crystal & theory & interlayer distance at the interface [Å] \\
\hline
Rh(111) on Si-ended W5Si3(110) (W5Si3 structure) & r²SCAN+rVV10 & 1.55 \\
RuAl(110)/RuB$_{2}$(210) (ruthenium diboride structure) stack & r²SCAN+rVV10 & 1.30 \\